Within DFT (PBE), a slab model of the (110) surface of rhodium aluminide (about 8 Å thick, with Fe for the outermost Al) is found to have a density of states within about 0.2 eV of the Fermi energy of 0.670 states/eV per atom, a spin polarization around the Fermi energy of -24.09 % and a maximum local spin moment of 3.191 μ_B.
Within DFT (PBEsol), LaCu2 (11-20) [P6/mmm] (8.6 Å film) is found to have a density of states within about 0.2 eV of the Fermi energy of 0.796 states/eV per atom.
A slab model of the (001) surface of MgAg2 (about 10 Å thick ({0001} on the underlying hexagonal axes), with Al for the outermost Ag) was studied in r²SCAN+D3(BJ), where its density of states within about 0.2 eV of the Fermi energy equals 0.277 states/eV per atom.
CaPd2As2 (100) [I4/mmm] (6.4 Å film) was studied in DFT (r2SCAN), where its density of states within about 0.2 eV of the Fermi energy equals 0.386 states/eV per atom.
Within DFT (PBEsol), tantalum digermanide [P6222] is found to have a density of states within about 0.2 eV of the Fermi energy of 0.365 states/eV per atom.
NiCu (110) [C2/m] (9.5 Å film) was studied in WC, where its density of states within about 0.2 eV of the Fermi energy equals 1.187 states/eV per atom, its spin polarization around the Fermi energy equals -62.22 % and its maximum local spin moment equals 0.548 μ_B.
The (10-10) surface of δ′-NbN [P63/mmc] (5.1 Å film) was studied in DFT (r2SCAN), where its density of states within about 0.2 eV of the Fermi energy equals 0.716 states/eV per atom.
The (001) surface of Hf2TiC3 [Immm] (4.8 Å film) was studied in DFT (PBE), where its density of states within about 0.2 eV of the Fermi energy equals 0.449 states/eV per atom.
Within DFT (r2SCAN), rutile vanadium dioxide (100) (9.1 Å film) is found to have a density of states within about 0.2 eV of the Fermi energy of 0.646 states/eV per atom.
Within DFT (r2SCAN), the (001) surface of rutile MoO2 [P42/mnm] (5.4 Å film) is found to have a density of states within about 0.2 eV of the Fermi energy of 0.258 states/eV per atom.
Within DFT (PBE), the (110) surface of NaTl [Pm-3m] (10.9 Å film) is found to have a density of states within about 0.2 eV of the Fermi energy of 0.550 states/eV per atom.
hcp technetium [P63/mmc] was studied in DFT (PBE), where its density of states within about 0.2 eV of the Fermi energy equals 1.013 states/eV per atom.